First-principles data

LAK predicts that rhombohedral Mo3RuGe4 (space group R3) (remark: doubtful: it includes the strain energy of another functional's geometry) has a formation energy referenced to the P213 phases of RuGe and MoGe of 33.26 meV atom⁻¹.